[DFT-r2SCAN] AlN in P63mc, ordered alloy with B on 1 of 8 Al sites, wurtzite structure, neutral Al7BN8 cell of symmetry P3m1, in shear on (10-10) along [-12-10], other stresses relaxed (remark: the structure may change to another form before the highest stress): strain perpendicular to the slip plane at a shear strain of 16.5% = 2.6 %, strain perpendicular to the slip plane at a shear strain of 20% = 3.4 %, strain perpendicular to the slip plane at a shear strain of 23.5% = 4.2 %
[r2SCAN with semicore states] non-crystalline In-Ga oxide of metal composition In:Ga = 3:1, O atom (bonded to 1 In and 2 Ga at 1.83 to 2.49 Å), quenched structure 7, no defects (remark: such values missed their lab check; a learned potential made the glass): oxygen-17 quadrupolar coupling C_Q = 5.56 MHz